{"compound": "Ta (tantalum metal)", "space_group": "Im-3m, #229", "system": "bound vacancy–phosphorus pair, equilibrated vacancies, P_P2 = 1 bar, provided no compound phase forms", "method": "RPBE on rescaled r2SCAN geometries", "remark": "not checked against measurements; beyond the dilute limit, so only a formal value", "log₁₀ solubility of P (P/host atomic ratio) at 100 °C": 9.6, "log₁₀ solubility of P (P/host atomic ratio) at 400 °C": 3.7, "log₁₀ solubility of P (P/host atomic ratio) at 800 °C": 1.0}
{"compound": "HF-treated Si(111) (starting termination of one H per top Si, uptake of 1.7 HF per nm²)", "system": "recoil ejection of F from the surface, 4.324 eV F recoil perpendicular to and away from the surface, site 0.10 Å below the outermost atom, 1 F–Si surface bond, cell area 1.15 nm², 0 K, one run", "method": "r2SCAN molecular dynamics", "remark": "may be off, as the trajectory didn't conserve energy well", "F2(SiH) exit angle relative to the normal as it clears the surface [deg]": 57, "lateral kinetic energy of F2(SiH) as it clears the surface [eV]": 0.27, "kinetic part of the F2(SiH) rovibrational energy at escape [eV]": 0.57, "lattice kinetic energy as the departing F2(SiH) clears the slab [eV]": 0.20, "maximum atomic displacement in the slab as the F2(SiH) clears the surface [Å]": 0.26}
{"compound": "interstitial H near the Si(001)/Al2O3 interface", "system": "0.0 Å into the amorphous Al2O3 from interface 2, the lower (001) face of Si against Al2O3, bonded to 1 Si at charge +1, bonded to 1 Si at charge -1", "method": "TASK", "remark": "one site in one model; its rebonding leaves an atom further out short of a bond; the same calculation in HSE06 missed its lab check", "U_eff (q = 0) [eV]": -1.77}
{"compound": "bare monoclinic ZrO2(-111)", "system": "C atom (in C4H9S; bonded to 3 H and C) of reacted BuSH (split into C4H9S (on Zr) and H (on O)), coverage 0.75 per nm²", "method": "PBEsol ΔSCF on r2SCAN+rVV10 geometries", "remark": "its lab check passed, but had no case like this; other products may be lower", "C 1s core-level binding energy (CLBE, from the surface's pre-adsorption vacuum level, aligned to one measured peak) [eV]": 289.86}
{"compound": "clean GaAs(110) surface after uptake of 8.9 H atoms/nm²", "system": "removal of one surface atom as GaH(g), cell area 1.35 nm²", "method": "r2SCAN+rVV10", "remark": "not checked against measurements; an upper bound", "removal energy at the easiest site found, with any ligands taken from the surface [eV]": 4.55}
{"compound": "TiN(100) with one N at 4.3 Å depth replaced by S", "method": "BEEF-vdW on rescaled rev-vdW-DF2 geometries", "remark": "the same calculation in rev-vdW-DF2 missed its lab check on pure metals", "substitution energy (S taken from gaseous H2S minus H2, N returned to gaseous NH3 minus 3/2 H2) [eV]": 2.42}
{"compound": "short-circuited Mo(110)/Hf0.5Zr0.5O2(001)/Mo(110) capacitor with a polar Pca2_1 film", "system": "8 cation planes, ordered alloy, bcc Mo strained to the film, abrupt single-domain model, polarization relative to cubic fluorite, pointing from bottom to top, one extra H atom between cation planes 6 and 7 from the bottom, one per 79 Å², neutral cell", "method": "PBEsol on r2SCAN+rVV10 geometries", "remark": "not checked against measurements; includes a change in the film far from the defect", "hydrogen insertion energy referenced to H2 at 0 K, uncorrected [eV]": 0.95}
{"compound": "an O vacancy with 2 N in place of 2 O beside it near the interface of amorphous HfO2 on amorphous SiO2", "system": "1.2 Å into the amorphous HfO2 from interface 1", "method": "HSE06", "remark": "one site in one model; a nearby site is lower; a lower state of another sort isn't counted; this method missed its lab check", "thermodynamic transition level ε(0/-1) relative to the valence band maximum of amorphous HfO2 [eV]": 4.25}